Simulation summary

reaction Ru(cod)(CO)3* + O* → Ru(cyclo[CCH2CH2CHCHCH2CH2CH])(CO)3* + OH* on Ru(0001), cod: 1,5-cyclooctadiene by RPBE//rev-vdW-DF2 (remark: this method puts whole depositions too far uphill; a ligand is bound by another atom than usual) → Δ_rE for separately adsorbed species 0.80 eV